Calculated properties

anatase-type ZrO2 (I41/amd, no. 141), (001) plane strained biaxially by +1% by r²SCAN -> lowest zone-center optical phonon frequency (negative if imaginary) 141.1 cm-1, mean electronic dielectric constant ε∞ 4.130, directionally averaged long-wavelength refractive index 2.032, signed birefringence (nε − nω) -0.033 [experiment: unstrained ZrO2 (baddeleyite, P21/c): size of the birefringence = 0.07 (greatest minus least index); unstrained ZrO2 (phase not stated): electronic permittivity = 4.8 (refractive index squared), refractive index = 2.13]
TlLaTa2O7 (P4/mmm, no. 123) by SevenNet-l3i5 (machine-learned potential) -> lowest zone-center optical phonon frequency (negative if imaginary) -38.50 cm-1
W2GeSi3 (Cmmm, no. 65) by SevenNet-0 (machine-learned potential) -> lowest zone-center optical phonon frequency (negative if imaginary) 67.97 cm-1
MoTi3Nb2N6 (P4/mmm) by PET-OMat-S (machine-learned potential) -> lowest zone-center optical phonon frequency (negative if imaginary) -207.6 cm-1
Cd2SSe (Pmn21, no. 31) by GGA-PBE -> lowest zone-center optical phonon frequency (negative if imaginary) 38.60 cm-1
Fe7Co4Ni3 (P4mm, no. 99) by MACE-MPA-0 (machine-learned potential) -> lowest zone-center optical phonon frequency (negative if imaginary) 64.48 cm-1
SnTiO3 (Amm2) by GGA-PBEsol -> lowest zone-center optical phonon frequency (negative if imaginary) -54.27 cm-1, mean electronic dielectric constant ε∞ 7.685, directionally averaged long-wavelength refractive index 2.772
PdAu2In3 (Cmmm, no. 65) by PET-OMAD-S (machine-learned potential) (remark: doubtful: it relaxed to a cell whose proportions differ from the given one's by over 8%) -> lowest zone-center optical phonon frequency (negative if imaginary) 33.43 cm-1
ferroelectric LiTaO3 (R3c, no. 161), (0001) plane strained biaxially by +2.25% by GGA-PBE -> lowest zone-center optical phonon frequency (negative if imaginary) 120.8 cm-1
CdSiN2 (P3m1), on the lattice of ZnSiN2 by GGA-PBE -> lowest zone-center optical phonon frequency (negative if imaginary) 59.60 cm-1
Mo4SSe4Te3 (P3m1), +1% biaxial strain in the (0001) plane by PBE+D3(BJ) -> lowest zone-center optical phonon frequency (negative if imaginary) 19.27 cm-1
wurtzite AlN (P63mc, no. 186), keeping the GaN lattice by GGA-PBEsol -> lowest zone-center optical phonon frequency (negative if imaginary) 232.3 cm-1, mean electronic dielectric constant ε∞ 4.770, directionally averaged long-wavelength refractive index 2.184, signed birefringence (nε − nω) 0.059 [experiment: unstrained AlN (P63mc): electronic permittivity = 4.6, refractive index = 2.154 (at 589 nm)]
In4Se3S (Pm-3m, no. 221), ε_[111] = -1.5%, uniaxial by PET-OMat-S (machine-learned potential) -> lowest zone-center optical phonon frequency (negative if imaginary) 10.67 cm-1
ZrNiCu (P-62m) by SevenNet-0 (machine-learned potential) (remark: doubtful: it relaxed to a cell whose proportions differ from the given one's by over 8%) -> lowest zone-center optical phonon frequency (negative if imaginary) 84.91 cm-1
ScInN2 (P3m1, no. 156) by GGA-PBE -> lowest zone-center optical phonon frequency (negative if imaginary) 119.2 cm-1, mean electronic dielectric constant ε∞ 6.950, directionally averaged long-wavelength refractive index 2.636
Bi7AsTe4 (P3m1, no. 156) by GFN1-xTB (tight binding) -> lowest zone-center optical phonon frequency (negative if imaginary) 29.32 cm-1